DFT results

| crystal | space group | system | method | calculated gap between filled and empty levels [eV] |
|---|---|---|---|---|
| Sn2Ge2BSi7 | P1 | middle pair | HSE06 | 0.000 |